Calculated properties

We ran r²SCAN+rVV10 on orthorhombic KY₂AuTe₄ (Cmcm) and found that its mean Bader charge (K) is 0.80 e, its mean Bader charge (Y) is 1.87 e, its mean Bader charge (Au) is -0.42 e and its mean Bader charge (Te) is -1.03 e. We ran r²SCAN+U on rhombohedral SrLa₃Mn₃CrO₁₂ (R3) and found that its mean Bader charge (Sr) is 1.62 e, its mean Bader charge (La) is 2.16 e, its mean Bader charge (Mn) is 1.86 e, its mean Bader charge (Cr) is 1.86 e and its mean Bader charge (O) is -1.30 e. When tetragonal Y₃NbRu₄ (P4/mmm) is calculated with r2SCAN, the mean Bader charge (Y) is 1.50 e, the mean Bader charge (Nb) is 1.24 e and the mean Bader charge (Ru) is -1.43 e. We ran r²SCAN+rVV10 on monoclinic C₁₄H₉ClN₂ (P2₁) and found that its mean Bader charge (C) is 0.15 e, its mean Bader charge (H) is 0.08 e, its mean Bader charge (N) is -1.27 e and its mean Bader charge (Cl) is -0.24 e. When rhombohedral Y₂Fe₁₇C₃ (R-3m) is calculated with r2SCAN, the mean Bader charge (Y) is 1.78 e, the mean Bader charge (Fe) is 0.05 e and the mean Bader charge (C) is -1.45 e. We ran r2SCAN on tetragonal MgTiIr₄Zn₂ (P4/mmm) and found that its mean Bader charge (Mg) is 1.62 e, its mean Bader charge (Ti) is 1.63 e, its mean Bader charge (Ir) is -1.08 e and its mean Bader charge (Zn) is 0.54 e. We ran r²SCAN+U on monoclinic TlCa₂PuCl₈ (P2/m) and found that its mean Bader charge (Tl) is 0.76 e, its mean Bader charge (Ca) is 1.62 e, its mean Bader charge (Pu) is 2.09 e and its mean Bader charge (Cl) is -0.76 e. When monoclinic NaTlN (C2/m) is calculated with r2SCAN, the mean Bader charge (Na) is 0.81 e, the mean Bader charge (Tl) is -0.37 e and the mean Bader charge (N) is -0.45 e. We ran r²SCAN+rVV10 on monoclinic Sr₃La₂YTe₆ (C2/m) and found that its mean Bader charge (Sr) is 1.41 e, its mean Bader charge (La) is 1.53 e, its mean Bader charge (Y) is 1.75 e and its mean Bader charge (Te) is -1.51 e. When YV2Ge2 (I4/mmm) is calculated with r2SCAN, the mean Bader charge (Y) is 1.67 e, the mean Bader charge (V) is 0.65 e and the mean Bader charge (Ge) is -1.48 e. When triclinic Cu₉Ti₂O₆(B₂O₅)₂(BO₃)₂ (P-1) is calculated with r²SCAN+U, the mean Bader charge (Cu) is 1.24 e, the mean Bader charge (Ti) is 2.39 e, the mean Bader charge (B) is 2.42 e and the mean Bader charge (O) is -1.38 e. We ran r2SCAN on B2 LiPd and found that its mean Bader charge (Li) is 0.84 e and its mean Bader charge (Pd) is -0.84 e. When triclinic InBrCl₂ (P-1) is calculated with r²SCAN+rVV10, the mean Bader charge (In) is 1.67 e, the mean Bader charge (Br) is -0.49 e and the mean Bader charge (Cl) is -0.59 e. We ran r²SCAN+rVV10 on monoclinic C₁₇H₁₅BrO₂ (P2₁) and found that its mean Bader charge (C) is 0.09 e, its mean Bader charge (H) is 0.06 e, its mean Bader charge (O) is -1.18 e and its mean Bader charge (Br) is -0.10 e. We ran r2SCAN on triclinic Ra₃Si₂B₆O₁₆ (P-1) and found that its mean Bader charge (Ra) is 1.71 e, its mean Bader charge (Si) is 3.33 e, its mean Bader charge (B) is 2.43 e and its mean Bader charge (O) is -1.65 e. When HfTi3P (Pnma) is calculated with r2SCAN, the mean Bader charge (Hf) is 0.67 e, the mean Bader charge (Ti) is 0.51 e and the mean Bader charge (P) is -2.19 e.